Ni3Pt4Co2 (space group C2/m, monoclinic) by r2SCAN (remark: doubtful: it includes the strain energy of another functional's geometry) => enthalpy of formation -0.12 eV/atom